Simulation summary

| Crystal | Space group | System | Method | Remark | Calculated band gap [eV] | measured |
|---|---|---|---|---|---|---|
| Ru2Ge3 | R-3c | +1% biaxial strain in the (10-10) plane, other dimensions held | BLYP | doubtful: the gap is so narrow that the bands may be crossed or inverted | 0.13 | unstrained Ru2Ge3 (tetragonal high-temperature phase, P-4c2): band gap = 0.34 eV (high-temperature phase, gap derived from resistivity, resistivity vs temperature) |
| BaNiGe₂ | R-3m | - | WC | - | 0.00 | - |
| As₄Te₅ | P2₁/m | external pressure of 0.5 GPa | TASK | - | 1.27 | - |
| Ti₅Mg₂ | C2/m | +2.25% [010] uniaxial strain | rSCAN | - | 0.00 | - |